Calculations on InGa2P2Sb in No. 8 with SCAN+rVV10 yield a formation energy of -0.27 eV per atom.

With HSE, we obtain for TiAg2 in No. 63 (remark: not the ground state; doubtful: it includes the strain energy of another functional's geometry) an energy relative to the P4/nmm structure of 74.68 meV/atom.